DFT results

* ScIn2CrO6 in R3: M06-SX theoretical largest gap near EF 4.139 eV, theoretical energy gap between occupied and unoccupied states 4.139 eV, largest atomic spin magnetic moment 2.974 Bohr magnetons
* stannite copper zinc germanium sulfide in I-42m, No. 121: PBE0 theoretical largest gap near EF 2.344 eV, theoretical energy gap between occupied and unoccupied states 2.344 eV; vs experimental value: band gap = 2.25 eV (stannite, 300 K, direct)
* monoclinic Nb1 O5 Ta1 in C2, No. 5, nitrogen-for-oxygen substitution (site 2 of 6), 10% N doping: GW (G0W0 from r2SCAN) theoretical largest gap near EF 1.681 eV, theoretical energy gap between occupied and unoccupied states 1.139 eV
* triclinic Cd5 Hg1 Mg1 Te7 in P1, No. 1, neutral mercury antisite on the cadmium site (site 2 of 5), cell size N_atoms = 28: EV93 theoretical largest gap near EF 1.029 eV, theoretical energy gap between occupied and unoccupied states 1.029 eV
* Hf3PtS8, sheet: LDA theoretical largest gap near EF 1.114 eV, theoretical energy gap between occupied and unoccupied states 1.114 eV
* monoclinic Ba1 F5 La1 in C2/c, No. 15: HSE06 theoretical largest gap near EF 9.254 eV, theoretical energy gap between occupied and unoccupied states 9.254 eV
* orthorhombic silver(III) oxide in Fdd2, No. 43: DD-PBE0+SOC theoretical largest gap near EF 1.174 eV, theoretical energy gap between occupied and unoccupied states 1.174 eV
* cotunnite HfO2 in Pnma, Lu substituting for Hf, 1 in 8: DD-RSH-CAM (remark: doubtful: the run may have ended in a false, metastable or unconverged electronic or spin state) theoretical largest gap near EF 4.710 eV, theoretical energy gap between occupied and unoccupied states 0.000 eV, largest atomic spin magnetic moment 0.507 Bohr magnetons; vs experimental value: undoped HfO2 (phase not stated): band gap = 5.8 eV